crystal, space group, system, functional, remark, result
ScWN₃(010) slab, No. 11, 6.9 Å film, DFT-PBEsol, -, surface energy 1.40 J/m2
CaZnAsH(112̄0) slab, No. 166, 4.1 Å film, DFT-HSE06, -, theoretical smallest direct gap 2.802 eV
MgAg2MnO4, P2/m, "neutral Ag vacancy (site 1 of 2), 32-atom cell", DFT-PBEsol, -, net spin moment of the cell 11 μB; largest spin moment on one atom 2.728 μB
MnPt₄Co₅, No. 83, -, PET-OMat-S (machine-learned potential), -, volume 12.4 Å³/atom
AlBiS₂(112̄0) slab, No. 166, 8.7 Å film, r2SCAN+SOC, -, work function 5.07 eV
MnAg₃S₄(100) slab, No. 121, 14.0 Å film, DFT (LDA), -, density of states within about 0.2 eV of the Fermi level 0.322 states/eV per atom; spin polarisation near the Fermi level 89.06 %; largest spin moment on one atom 2.316 μB
K₂VBr₆(111) slab, No. 225, 5.9 Å film, DFT-r2SCAN, -, magnetic moment 0.11 μB/atom
Mg₂BiSbN₄, No. 31, -, DFT (LDA), doubtful: it includes the strain energy of another functional's geometry, formation energy -0.41 eV/atom
scrutinyite (lead dioxide), -, "Be substituting for Pb, 1 in 8", DFT-r2SCAN, doubtful: the cell isn't fully relaxed, net spin moment of the cell 0.000 μB; largest spin moment on one atom 0.812 μB
Zr₂Ti₄MoN₇(001) slab, No. 12, 13.5 Å film, MS0, -, work function 2.11 eV
Ga₂SeS, No. 6, "free-standing 2D crystal, 1 layer", PBEsol+D3(BJ), -, electron affinity 3.77 eV
Nb₄CrN₅(001) slab, No. 87, 6.5 Å film, HSE12s, -, magnetic moment 0.33 μB/atom